Calculated properties

Pd5Sn (10-10) surface [R32, rhombohedral], t_film = 8.3 Å / DFT-PBEsol / specific surface energy: 1.77 J/m^2
Cu3BiSe4 (0 1 0) surface [Pmn21, orthorhombic], t_film = 13.7 Å / DFT-PBEsol / specific surface energy: 0.33 J/m^2